| formula | system | theory | Wiberg bond order from Te to the ligand's alcohol O | Wiberg bond order from Te to the ligand's carboxyl O | Wiberg bond order from Te to oxo | lowest Wiberg bond order from Te to hydroxide | highest Wiberg bond order from Te to hydroxide |
|---|---|---|---|---|---|---|---|
| aqueous [TeO(C6H5O7)(OH)3]²⁻ | octahedral, singlet, ligand bound by 1 alcohol O and 1 carboxyl O, protonated at carboxyl O; ligand, in any protonation state: citrate | ωB97M-V/SMD//B3LYP-D4 with no outer waters | 0.52 | 0.39 | 0.86 | 0.61 | 0.62 |